{"compound": "Gd₃ScN", "space_group": "Pm3̄m, cubic", "method": "DFT-HSE06", "mean atomic volume [Å³/atom]": 24.9}
{"compound": "NaBiHf₂O₆", "space_group": "R3, rhombohedral", "system": "+2% uniaxial strain along [11-20]", "method": "DFT-PBEsol", "strain energy per atom [meV/atom]": 3.075, "applied uniaxial stress (σ > 0 for tension) [GPa]": 3.743}